When monoclinic MnMgF₄ (space group C2/c) is calculated with r2SCAN+rVV10, the maximum site-projected spin moment is 4.440 μ_B.
When cubic PuTe (space group Fm3̄m) is calculated with hybrid DFT (HSE06), the maximum site-projected spin moment is 5.329 μ_B.
We ran DFT (r2SCAN) on a (101̄0) slab of Na₃Sr₃Sb₂Bi (roughly 14 angstroms thick, using the ordered phase's crystallographic axes, outermost strontium atoms replaced by europium) and found that its maximum site-projected spin moment is 6.618 μ_B.
Experimentally, MnTe (NiAs type, P63/mmc) has an ordered moment of 5 μB (for Mn). When MnTe (space group I-4m2) is calculated with DFT (PBEsol), the maximum site-projected spin moment is 4.117 μ_B.
We ran PBEsol+U on Ba2CrF6 (space group Cmce) and found that its maximum site-projected spin moment is 3.734 μ_B.
When a neutral vacant C site in trigonal CdAg₃RbC₆N₆ (space group P312) (34-site supercell) is calculated with DFT (r2SCAN) (remark: doubtful), the maximum site-projected spin moment is 1.555 μ_B.
When a substitutional Se impurity at the Cl site (next to 6 Cs) in orthorhombic Ag₂Cs₃Cl₃Br₂ (space group Fmmm) (substitution level 1/9) is calculated with DFT (r2SCAN) (remark: doubtful), the maximum site-projected spin moment is 0.875 μ_B.
We ran DFT (PBEsol) on a neutral In vacancy (site 1 of 4) in In4Ga3AlP8 (space group Pm) (32-atom cell) and found that its maximum site-projected spin moment is 0.322 μ_B.
When monoclinic BaIrO3 (space group C2/m) is calculated with hybrid DFT (HSE06), the maximum site-projected spin moment is 0.682 μ_B.
We ran MS1 on InCrS3 (space group Cmc21) and found that its maximum site-projected spin moment is 2.964 μ_B.
We ran HISS on cubic CrRb₃H₆ (space group Fm3̄m) and found that its maximum site-projected spin moment is 2.443 μ_B.
When rhombohedral Ru₂Ba₃O₈ (space group R3̄m) is calculated with hybrid DFT (HSE06), the maximum site-projected spin moment is 0.600 μ_B.